DFT results

r2SCAN+rVV10 gives RbAgCrTe3 (P21/m) a site moments (Cr) of 3.11 μB.
r²SCAN predicts that Sr4InSn3 (Pmm2) has a nearest neighbours (In–Sn) of 2.96 Å, a nearest neighbours (Sn–Sn) of 2.96 Å, a nearest neighbours (Sr–Sn) of 3.47 Å and a nearest neighbours (Sr–In) of 3.49 Å.
r²SCAN predicts that ScSnF7 (P21) has a field gradient Vzz (Sc) of 2.73 ×10²¹ V/m², a field gradient's asymmetry (Sc) of 0.52, a quadrupole coupling size (Sc) of 14.5 MHz, a highest NQR line (Sc) of 3.02 MHz, a field gradient Vzz (Sn) of -5.61 ×10²¹ V/m² and a field gradient's asymmetry (Sn) of 0.08.
r2SCAN+rVV10 gives Zr3TeCl7 (P3m1) a band centre from the valence band top (filled shells, Cl 3p) of -4.69 eV.